First-principles data

[PBEsol] PtSbTe (space group Pmn21): atomic volume = 24.5 A^3/atom
[r2SCAN] tetragonal MoBi2O6 (space group I-42m): calculated bandgap = 3.19 eV; vs experiment: MoBi2O6 (Pca21): band gap = 2.7 eV (approximate value)
[r2SCAN+D3(BJ)] rhombohedral PtSnHfSe6 (space group R3), pressure: 3 GPa: calculated bandgap = 0.55 eV
[PBEsol+DMFT] monoclinic InTiAg2O4 (space group C2/m), lattice parameters set to Ag2CrInO4 values: max. long-lived d moment (PM state) = 0.823 μ_B, largest instantaneous d-shell magnetic moment = 1.334 μ_B, quasiparticle mass enhancement = 4.556
[BEEF-vdW] trigonal ZnCd3S3Te (space group P3m1), biaxial ε∥ = +1.5%, (0001) plane: atomic volume = 28.0 A^3/atom
[GW (G0W0 from r2SCAN)] monoclinic Rb2SiGeH6 (space group Pm): calculated bandgap = 4.24 eV
[MACE-MPA-0 (machine-learned potential)] cubic Ag4CdCa (space group F-43m): longitudinal sound velocity vl (polycrystalline) = 3.372 km/s, polycrystalline transverse sound velocity = 1.681 km/s, Debye temperature from elastic constants = 202.9 K
[r2SCAN+rVV10] YNi4In (space group F-43m): enthalpy of formation = -0.37 eV per atom